Ta6Ni9Pt2CuCd2 (#99) by r2SCAN -> V/N 14 Å^3/atom
Hf3AsN3 (#136) by r2SCAN -> V/N 15 Å^3/atom